DFT results

compound & space group & case & method & result \\
\hline
MgLa$_{2}$Li$_{3}$Al$_{4}$ & P-4m2 & - & HSE06 hybrid DFT & bulk modulus 43 GPa \\
PbHg$_{4}$S$_{5}$ & I4/mmm & at a pressure of 1 GPa & r2SCAN meta-GGA & DOS near E$_{F}$ (about ±0.2 eV) 0.242 states/eV per atom \\
W4AuGeC2 & P-6m2 & - & DFT (PBEsol) & formation energy per atom 0.11 eV atom⁻¹ \\
WMoC & Pca2$_{1}$ & uniaxial strain ε = +0.8% along [001] & MACE-MPA-0 (machine-learned potential) & E$_{strained}$ − E$_{unstrained}$ 0.803 meV/atom; uniaxial tensile stress (negative in compression) 2.551 GPa \\
Mn$_{5}$Al$_{2}$C$_{3}$ & R-3m & - & r2SCAN meta-GGA & magnetic moment 1.18 Bohr magnetons per atom \\
Ge2SeTe & - & sheet, +1.5% uniaxial strain along a shortest lattice vector & DFT (PBEsol) & in-plane lateral strain -0.996 % \\
Rb$_{2}$Na$_{3}$Br$_{5}$ & C2/m & uniaxial strain ε = +1% along [001] & WC & calculated E$_{g}$ 4.01 eV \\
KLiVF$_{6}$ & P312 & - & r2SCAN meta-GGA & formation energy per atom -3.12 eV atom⁻¹ \\